First-principles data

[r2SCAN+D4] orthorhombic MoSeS (Pnma): energy per unit area required to peel a layer from the bulk = 19.4 meV/Å^2, exfoliation energy without dispersion correction = 3.67 meV/Å^2
[r2SCAN+D4] monoclinic TaS5 (P21/m): energy per unit area required to peel a layer from the bulk = 14.8 meV/Å^2
[optB86b-vdW] monoclinic HfTeSe4 (P2/m): energy per unit area required to peel a layer from the bulk = 21.8 meV/Å^2
[r2SCAN+D3] Bi2Te2S (R-3m): energy per unit area required to peel a layer from the bulk = 19.2 meV/Å^2